Simulation summary

crystal & case & functional & remark & initial-state In 1s core-level binding energy shift relative to the In average in the defect-free film [eV] & initial-state In 1s core-level shift (CLS) from the same atom's binding energy in the pristine structure [eV] \\
\hline
a-InGaZnO4 cooled at a rate of 270 × 10¹² K/s & In atom (bonded to 5 O; 3.48 Å from the defect) at an O vacancy holding one H (charge +1; as H on metal; the missing O was bonded to 2 In and 2 Zn; nearest metals Zn at 2.0 Å, Zn at 2.0 Å, In at 2.1 Å, Zn at 3.2 Å and Ga at 3.3 Å) & DFT (r2SCAN) & not checked against measurements; a learned potential made the glass; includes a lasting rearrangement of the glass; without the cell's charged background, about 0.2 eV higher per unit of positive charge; with the core hole its sign may differ & 0.38 & 0.09 \\
indium zinc oxide (amorphous, 1 In per 1 Zn) & In atom (bonded to 6 O; to 5 O without the defect; 3.01 Å from the defect) at an O vacancy (charge +2; the missing O was bonded to 2 In and 1 Zn; nearest metals In at 2.1 Å, Zn at 2.2 Å, In at 2.3 Å, Zn at 2.9 Å and In at 2.9 Å) & DFT (r2SCAN) & not checked against measurements; a learned potential made the glass; without the cell's charged background, about 0.2 eV higher per unit of positive charge; with the core hole its sign may differ & 0.71 & 0.51 \\